Calculated properties

Crystal; System; Functional; Remark; Result
B1 lead monosulfide; Cl_i defect; HSE06 hybrid DFT; "a lower state may be missing; the guest may have taken a host atom's site; this method missed its lab check"; highest stable charge 1 e
gaseous AlClI; name: chloroiodoaluminium; G0W0@ωB97X-D3(BJ)//ωB97X-D3(BJ); not checked against measurements; "binding energy of occupied level 1 (counted from the highest, with levels of like energy grouped) 8.6 eV; binding energy of occupied level 2 (counted from the highest, with levels of like energy grouped) 10.3 eV; binding energy of occupied level 3 (counted from the highest, with levels of like energy grouped) 10.4 eV; binding energy of occupied level 4 (counted from the highest, with levels of like energy grouped) 11.8 eV; binding energy of occupied level 5 (counted from the highest, with levels of like energy grouped) 12.3 eV; binding energy of occupied level 6 (counted from the highest, with levels of like energy grouped) 12.4 eV"
Sb substituting for W in amorphous W39Si23N38; averaged over sites; PBEsol on r2SCAN geometries; "not checked against measurements; a learned potential made the glass"; substitution energy (against bulk Sb and bulk W) 1.66 eV
the aqueous cleavage of the Si-O bond of Si(CH2Cl)(CH3)2-OSiH3 (a cluster model of a silylated oxide or low-k film) by HF2⁻; 3 further explicit waters, etchant at 1 mol/L, associative path; r2SCAN-D4/SMD//B3LYP-D4; "this method missed its lab check; the change with temperature is unreliable"; log10 of the Eyring rate per bond in s⁻¹ (80 °C, 1 mol/L of etchant) 0.6